First-principles data

compound  case  theory  remark  energy of the molecular precursor state relative to the gas-phase molecule plus the empty glass [eV]
hydrogenated amorphous silicon carbonitride (a-SiCN:H, 39 at.% H, Si36N22C28H54 cell)  reaction Si-CH3 + CH3OH → Si-OCH3 + CH4 of one molecule with one Si-CH3 bond, at one 1.87 Å bond picked for a low transition state, with the attacked Si bonded to 2 N and 2 C, and the leaving C to 3 H and 1 Si at angles of 109°, 110° and 114° to the bond  r²SCAN+rVV10  not checked against measurements; the glass is a bond-switching model  -0.41
amorphous SiOₓ with x = 1.5 (modelled as Si44O66)  reaction Si-O + H2O → Si-OH + H-O of one molecule with one Si-O bond, at one 1.6 Å bond picked as typical, with the attacked Si bonded to 4 O, and the leaving O to 2 Si at an angle of 156° to the bond  PBE0-D3(BJ) on r²SCAN+rVV10 geometries  not checked against measurements; the glass is a bond-switching model  0.12
Si28B6P4O75 glass (a borophosphosilicate with Si, B and P in the atomic proportions 14:3:2)  reaction B-O + HCl → B-Cl + H-O of one molecule with one B-O bond, at one 1.36 Å bond picked as typical, with the attacked B bonded to 3 O, and the leaving O to 1 B and 1 Si at an angle of 137° to the bond  r²SCAN+rVV10  not checked against measurements; the glass is a bond-switching model  -0.13
hydrogenated silicon nitride glass (SiN:H, H atomic fraction 20%) represented by Si44N62H26  reaction Si-H + HF → Si-F + H2 of one molecule with one Si-H bond, at one 1.49 Å bond picked as typical, with the attacked Si bonded to 1 H and 3 N, and the leaving H to 1 Si  rev-vdW-DF2 on r²SCAN+rVV10 geometries  not checked against measurements; the glass is a bond-switching model  -0.50
a-SiC:H (42 at.% H, Si40C44H60)  reaction Si-Si + H2 → Si-H + H-Si of one molecule with one Si-Si bond, at one 2.4 Å bond picked for a low transition state, with the attacked Si bonded to 3 C and 1 Si, and the leaving Si to 3 C and 1 Si at angles of 96°, 101° and 118° to the bond  rev-vdW-DF2 on r²SCAN+rVV10 geometries  not checked against measurements; the glass is a bond-switching model  -0.12
hydrogenated amorphous silicon carbonitride (SiCN:H) with 21% H (modelled as Si46N32C26H28)  reaction Si-H + HF → Si-F + H2 of one molecule with one Si-H bond, at one 1.49 Å bond picked as typical, with the attacked Si bonded to H at 1.49, N at 1.87, C at 1.88 and C at 1.98 Å, and the leaving H to 1 Si  r²SCAN+rVV10  not checked against measurements; the glass is a bond-switching model; this glass's gap and easiest reactions may be those of defects  -0.50
SiBCN (amorphous, 8 at% H, model formula Si28B24N54C8H10)  reaction Si-N + H2O → Si-OH + H-N of one molecule with one Si-N bond, at one 1.86 Å bond picked for a low transition state, with the attacked Si bonded to 3 N and 1 C, and the leaving N to 3 Si at angles of 107° and 119° to the bond  rev-vdW-DF2 on r²SCAN+rVV10 geometries  not checked against measurements; the glass is a bond-switching model; this glass's gap and easiest reactions may be those of defects  -0.76
organosilica glass (SiCOH) with Si:CH3 = 3:1 (model composition Si30C10O55H30)  reaction Si-CH3 + HCl → Si-Cl + CH4 of one molecule with one Si-CH3 bond, at one 1.84 Å bond picked for a low transition state, with the attacked Si bonded to 3 O and 1 C, and the leaving C to 3 H and 1 Si at angles of 111°, 111° and 111° to the bond  r²SCAN on r²SCAN+rVV10 geometries  not checked against measurements; the glass is a bond-switching model  -0.24
hydrogenated amorphous silicon, with 10% H (modelled as H12Si108)  reaction Si-Si + H2O → Si-OH + H-Si of one molecule with one Si-Si bond, at one 2.45 Å bond picked for a low transition state, with the attacked Si bonded to 1 H and 3 Si, and the leaving Si to 4 Si at angles of 109°, 119° and 122° to the bond  r²SCAN on r²SCAN+rVV10 geometries  not checked against measurements; a learned potential made the glass; some cells of the glass have a lower form  -0.30
glassy TiO2  reaction Ti-O + HF → Ti-F + H-O of one molecule with one Ti-O bond, at one 1.88 Å bond picked for a low transition state, with the attacked Ti bonded to 6 O, and the leaving O to 3 Ti at angles of 94° and 131° to the bond  PBE0-D3(BJ) on r²SCAN+rVV10 geometries  not checked against measurements; a learned potential made the glass; the search is unsure in glasses with a metal  -0.26
glassy Ta2O5  reaction Ta-O + H2 → Ta-H + H-O of one molecule with one Ta-O bond, at one 1.98 Å bond picked for a low transition state and for a low product, with the attacked Ta bonded to 5 O, and the leaving O to 2 Ta at an angle of 105° to the bond  PBE0-D3(BJ) on r²SCAN+rVV10 geometries  not checked against measurements; a learned potential made the glass; the search is unsure in glasses with a metal  -0.11
a-SiO2 (1 OH per 6 Si, Si36O75H6 supercell)  reaction Si-OH + NH3 → Si-NH2 + H2O of one molecule with one Si-OH bond, at one 1.61 Å bond picked as typical, with the attacked Si bonded to 4 O, and the leaving O to 1 H and 1 Si at an angle of 125° to the bond  r²SCAN on r²SCAN+rVV10 geometries  not checked against measurements; the glass is a bond-switching model  0.08
a-SiO_x with x = 1.75 (simulation cell: Si40O70)  reaction Si-Si + H2O → Si-OH + H-Si of one molecule with one Si-Si bond, at one 2.32 Å bond picked for a low transition state and as typical, with the attacked Si bonded to 3 O and 1 Si, and the leaving Si to 3 O and 1 Si at angles of 103°, 111° and 119° to the bond  PBE0-D3(BJ) on r²SCAN+rVV10 geometries  not checked against measurements; the glass is a bond-switching model  -0.42
carbon-doped oxide (SiCOH) with two CH3 for every three Si (amorphous Si27C18O45H54 model)  reaction Si-O + H2 → Si-H + H-O of one molecule with one Si-O bond, at one 1.63 Å bond picked for a low product, with the attacked Si bonded to 3 O and 1 C, and the leaving O to 2 Si at an angle of 140° to the bond  r²SCAN+rVV10  not checked against measurements; the glass is a bond-switching model  -0.09
P2O5-SiO2 glass with an atomic ratio Si:P of 8:1 (model composition Si32P4O74)  reaction P-O + H2O → P-OH + H-O of one molecule with one P-O bond, at one 1.56 Å bond picked for a low transition state, with the attacked P bonded to 4 O, and the leaving O to 1 P and 1 Si at an angle of 153° to the bond  r²SCAN on r²SCAN+rVV10 geometries  not checked against measurements; the glass is a bond-switching model  -0.37
glassy HfSiO4  reaction Si-O + H2 → Si-H + H-O of one molecule with one Si-O bond, at one 1.61 Å bond picked as typical, with the attacked Si bonded to 4 O, and the leaving O to 2 Si at an angle of 136° to the bond  r²SCAN+rVV10  not checked against measurements; a learned potential made the glass; the search is unsure in glasses with a metal  -0.04
glassy Si4O5N2  reaction Si-O + NH3 → Si-NH2 + H-O of one molecule with one Si-O bond, at one 1.61 Å bond picked as typical, with the attacked Si bonded to 3 O and 1 N, and the leaving O to 2 Si at an angle of 131° to the bond  r²SCAN on r²SCAN+rVV10 geometries  not checked against measurements; a learned potential made the glass  0.33
regular-density glassy SiO2 (structure created by bond switching)  reaction Si-O + HF → Si-F + H-O of one molecule with one Si-O bond, at one 1.62 Å bond picked as typical, with the attacked Si bonded to 4 O, and the leaving O to 2 Si at an angle of 157° to the bond  rev-vdW-DF2 on r²SCAN+rVV10 geometries  not checked against measurements; the glass is a bond-switching model  -0.25
amorphous Al2SiO5  reaction Al-O + H2O → Al-OH + H-O of one molecule with one Al-O bond, at one 1.7 Å bond picked for a low transition state and for a low product, with the attacked Al bonded to 4 O, and the leaving O to 2 Al at an angle of 126° to the bond  PBE0-D3(BJ) on r²SCAN+rVV10 geometries  not checked against measurements; a learned potential made the glass; other bonds change too; the search is unsure in glasses with a metal  -1.10
SiOCN (amorphous, 11 at% H, model formula Si40O40N18C10H14)  reaction Si-C + HF → Si-F + H-C of one molecule with one Si-C bond, at one 1.86 Å bond picked as typical, with the attacked Si bonded to 2 O, 1 N and 1 C, and the leaving C to 2 H and 2 Si at angles of 109°, 110° and 112° to the bond  PBE0-D3(BJ) on r²SCAN+rVV10 geometries  not checked against measurements; the glass is a bond-switching model  -0.10
glassy Si2N2O  reaction Si-N + HF → Si-F + H-N of one molecule with one Si-N bond, at one 1.75 Å bond picked for a low transition state, with the attacked Si bonded to 4 N, and the leaving N to 3 Si at angles of 115° and 154° to the bond  PBE0-D3(BJ) on r²SCAN+rVV10 geometries  not checked against measurements; a learned potential made the glass  -0.29
silicon-rich hydrogenated amorphous silicon nitride (SiN:H) with 13% H (modelled as Si52N56H16)  reaction Si-N + H2O → Si-OH + H-N of one molecule with one Si-N bond, at one 1.81 Å bond picked for a low product, with the attacked Si bonded to 1 H, 2 N and 1 Si, and the leaving N to 3 Si at angles of 107° and 133° to the bond  PBE0-D3(BJ) on r²SCAN+rVV10 geometries  not checked against measurements; the glass is a bond-switching model; includes a lasting rearrangement of the glass  -0.46
sp²-bonded amorphous BN  reaction B-N + NH3 → B-NH2 + H-N of one molecule with one B-N bond, at one 1.48 Å bond picked for a low transition state, with the attacked B bonded to 3 N, and the leaving N to 3 B at angles of 102° and 143° to the bond  PBE0-D3(BJ) on r²SCAN+rVV10 geometries  not checked against measurements; the glass is a bond-switching model  -1.39
glassy Hf2Si2O5N2  reaction Si-O + HF → Si-F + H-O of one molecule with one Si-O bond, at one 1.6 Å bond picked for a low transition state, with the attacked Si bonded to 3 O and 1 N, and the leaving O to 1 Si and 1 Hf at an angle of 137° to the bond  rev-vdW-DF2 on r²SCAN+rVV10 geometries  not checked against measurements; a learned potential made the glass; other bonds change too; the search is unsure in glasses with a metal  -0.38